## GeSe4Tl2Zn in I-42m
r2SCAN+rVV10 results
calculated least direct gap with spin-orbit coupling: 0.51 eV